Simulation summary

## layered hexagonal (held flat) GaN with Y on 33.3% of the cation sites, clamped to the wurtzite phase's (0001) plane at 0% biaxial strain, one quasi-random Ga32Y16N48 cell
DFT (PBEsol) results
remark: not checked against measurements
energy relative to the wurtzite film: 306.6 meV per formula unit

## GaN with 4.17% cation-site B doping in the layered-hexagonal (h-BN-type) phase, layers held planar, clamped to the wurtzite phase's (0001) plane at -2% biaxial strain, one quasi-random Ga46B2N48 cell
DFT-LDA results
remark: not checked against measurements
energy relative to the wurtzite film: 635.2 meV per formula unit

## AlN with 33.3% cation-site Lu doping in the layered-hexagonal (h-BN-type) phase, layers held planar, clamped to the wurtzite phase's (0001) plane at +3% biaxial strain, one quasi-random Al32Lu16N48 cell
HSE06 on r²SCAN+rVV10 geometries results
remark: not checked against measurements
energy relative to the wurtzite film: 171.8 meV per formula unit

## GaN with 8.33% cation-site B doping in the layered-hexagonal (h-BN-type) phase, layers held planar, clamped to the wurtzite phase's (0001) plane at +2% biaxial strain, one quasi-random Ga44B4N48 cell
r²SCAN+rVV10 results
remark: not checked against measurements
energy relative to the wurtzite film: 416.0 meV per formula unit

## AlN with 8.33% cation-site In doping in the layered-hexagonal (h-BN-type) phase, layers held planar, clamped to the wurtzite phase's (0001) plane at -1% biaxial strain, one quasi-random Al44In4N48 cell
HSE06 on r²SCAN+rVV10 geometries results
remark: not checked against measurements
energy relative to the wurtzite film: 548.3 meV per formula unit

## Al$_{0.75}$Sc$_{0.25}$N with 16.7% cation-site Y doping in the layered-hexagonal (h-BN-type) phase, layers held planar, clamped to the wurtzite phase's (0001) plane at -2% biaxial strain, one quasi-random Al28Sc12Y8N48 cell
r²SCAN+rVV10 results
remark: not checked against measurements
energy relative to the wurtzite film: 356.3 meV per formula unit

## Mg/Ta co-substituted AlN in the layered hexagonal phase, kept flat, with cation-site fractions of 16.7% and 8.33%, respectively, clamped to the wurtzite phase's (0001) plane at -3% biaxial strain, one quasi-random Al36Mg8Ta4N48 cell
HSE06 on r²SCAN+rVV10 geometries results
remark: not checked against measurements
energy relative to the wurtzite film: 561.3 meV per formula unit

## AlN with 16.7% cation-site Y doping in the layered-hexagonal (h-BN-type) phase, layers held planar, clamped to the wurtzite phase's (0001) plane at +2% biaxial strain, one quasi-random Al40Y8N48 cell
DFT (PBEsol) results
remark: not checked against measurements
energy relative to the wurtzite film: 235.0 meV per formula unit

## ZnO with the flat-layer hexagonal structure, held unbuckled, clamped to the wurtzite phase's (0001) plane at -2% biaxial strain
DFT-LDA results
remark: not checked against measurements
energy relative to the wurtzite film: 404.8 meV per formula unit

## layered hexagonal (held flat) Al0.75Sc0.25N with Ga on 16.7% of the cation sites, clamped to the wurtzite phase's (0001) plane at +1% biaxial strain, one quasi-random Al28Sc12Ga8N48 cell
r²SCAN+rVV10 results
remark: not checked against measurements
energy relative to the wurtzite film: 265.8 meV per formula unit

## AlN with 8.33% cation-site Lu doping in the layered-hexagonal (h-BN-type) phase, layers held planar, clamped to the wurtzite phase's (0001) plane at -3% biaxial strain, one quasi-random Al44Lu4N48 cell
DFT-LDA results
remark: not checked against measurements
energy relative to the wurtzite film: 638.6 meV per formula unit

## Al$_{0.67}$Sc$_{0.33}$N with 8.33% cation-site Ga doping in the layered-hexagonal (h-BN-type) phase, layers held planar, clamped to the wurtzite phase's (0001) plane at +3% biaxial strain, one quasi-random Al28Sc16Ga4N48 cell
HSE06 on r²SCAN+rVV10 geometries results
remark: not checked against measurements
energy relative to the wurtzite film: 84.2 meV per formula unit

## Zn/Si co-substituted AlN in the layered hexagonal phase, kept flat, with cation-site fractions of 8.33% and 8.33%, respectively, clamped to the wurtzite phase's (0001) plane at +3% biaxial strain, one quasi-random Al40Zn4Si4N48 cell
HSE06 on r²SCAN+rVV10 geometries results
remark: not checked against measurements
energy relative to the wurtzite film: 249.5 meV per formula unit

## layered hexagonal (held flat) GaN with Sc on 8.33% of the cation sites, clamped to the wurtzite phase's (0001) plane at +3% biaxial strain, one quasi-random Ga44Sc4N48 cell
r²SCAN+rVV10 results
remark: not checked against measurements
energy relative to the wurtzite film: 368.1 meV per formula unit

## AlN with the flat-layer hexagonal structure, held unbuckled, clamped to the wurtzite phase's (0001) plane at -2% biaxial strain
HSE06 on r²SCAN+rVV10 geometries results
remark: not checked against measurements
energy relative to the wurtzite film: 603.5 meV per formula unit

## layered hexagonal (held flat) Al0.67Sc0.33N with Y on 8.33% of the cation sites, clamped to the wurtzite phase's (0001) plane at +3% biaxial strain, one quasi-random Al28Sc16Y4N48 cell
HSE06 on r²SCAN+rVV10 geometries results
remark: not checked against measurements
energy relative to the wurtzite film: 75.2 meV per formula unit